Compound  Space group  Functional  Cell volume per atom [Å3/atom]
CsBe4As2P  C2/m  TM  17